DFT results

According to rev-vdW-DF2, a neutral Sn monovacancy (VSn) (next to 6 Se) in PbSnSSe [No. 160] (32-atom cell) has a calculated highest occupied to lowest unoccupied eigenvalue gap of 0.000 eV.
At the DFT-r2SCAN level, a Mn-for-Ti substitution (MnTi) in Ba$_2$Ti$_2$O$_5$ [No. 123] (1 in 8) shows a lattice constant a of 3.995 Å, a unit-cell edge length c of 8.173 Å, an average distance from the dopant site to its 5 nearest neighbors of 2.126 Å and a per-atom volume change ΔV/V$_0$ of 1.175 %.
At the HISS level, HfGe$_3$Si$_2$N$_8$ [No. 160] shows a calculated widest gap in the density of states around E$_F$ of 3.550 eV and a calculated highest occupied to lowest unoccupied eigenvalue gap of 3.550 eV.
According to optB88-vdW, Ni$_3$Sn$_4$ [No. 2] has a D(E) averaged from about 0.4 eV below to about 0.4 eV above E$_F$ of 0.449 states/eV per atom.
According to r2SCAN+rVV10, TiMnSe4 [C2/m] has a net magnetization of 0.51 μ_B/atom.
At the PET-OMat-S (machine-learned potential) level, Mg$_4$Ac$_4$Ge$_4$IBr$_3$ [No. 6] (remark: doubtful: it includes the strain energy of another functional's geometry) shows an E$_{mix}$ (ref. MgAcGeBr and MgAcGeI, both R$\bar{3}$m) of -0.037 meV/atom.
According to HISS, a K$_5$LiSb$_2$(10$\bar{1}$0) slab [No. 166] (8.6 Å film) has a calculated E$_{gap}$ of 0.00 eV.
According to r2SCAN+SOC, a WTiSi$_2$C$_4$(11$\bar{2}$0) slab [No. 156] (7.9 Å film) (remark: doubtful: it includes the strain energy of another functional's geometry) has a surface formation energy of 2.20 J m-2.
At the DFT-PBEsol level, a CsCo$_2$S$_2$(100) slab [No. 139] (3.7 Å film) shows an E$_{vac}$ − E$_F$ of 4.16 eV.
According to DFT-HSE06, Sr2SiO4 [Fddd] has a calculated E$_{gap}$ of 5.67 eV.
According to DFT-PBEsol, a C-for-N substitution (CN) (site 1 of 2) in Zr$_4$N$_3$ [No. 2] (1 in 12) has a D(E) averaged from about 0.4 eV below to about 0.4 eV above E$_F$ of 0.359 states/eV per atom.
At the DFT (LDA) level, Co$_2$FeGe [No. 221] (remark: doubtful) shows a degree of spin polarisation around E$_F$ of -56.61 %.
According to r2SCAN+D3(BJ), In4SSe2Te3 [Cm] has a D(E) averaged from about 0.4 eV below to about 0.4 eV above E$_F$ of 0.099 states/eV per atom.
According to DFT-HSE06, a Ga$_5$P$_4$Sb(100) slab [No. 82] (8.8 Å film) has a valence band maximum below the vacuum level of 5.06 eV.
According to DFT-PBEsol, a Pb$_2$Cd$_2$S$_3$Te(010) slab [No. 8] (8.2 Å film) has a conduction band minimum below the vacuum level of 3.53 eV.
According to AM05, Ge$_{15}$Si [No. 42] has a calculated highest occupied to lowest unoccupied eigenvalue gap of 0.172 eV.